Computed values

| Crystal | System | Theory | Remark | Result |
|---|---|---|---|---|
| near-interface O vacancy with added NH, for a-SiO₂ on a-InGaZnO₄ | at a depth of 0.8 Å in amorphous InGaZnO₄ from interface 1 | HSE06 | one site in one model; a metastable level; includes a wider rearrangement of the stack; this method missed its lab check | thermodynamic transition level ε(+2/+1) relative to the valence band maximum of amorphous InGaZnO₄ 1.69 eV |
| interstitial H atom in the vicinity of the a-Al₂O₃/a-InGaZnO₄ interface | distance to interface 2 = 5.2 Å, in a-Al₂O₃, CN(O) = 1 at q = +1, CN(Al) = 3 at q = -1 | HSE06 | one site in one model; one charge is only metastable; this method missed its lab check | thermodynamic transition level ε(+1/0) relative to the valence band maximum of amorphous InGaZnO₄ 5.61 eV; thermodynamic transition level (+1/0), energy below the conduction band minimum of amorphous InGaZnO₄ -2.99 eV; thermodynamic transition level ε(+1/0) relative to the valence band maximum of amorphous Al₂O₃ 5.30 eV; thermodynamic transition level (+1/0), energy below the conduction band minimum of amorphous Al₂O₃ 0.14 eV |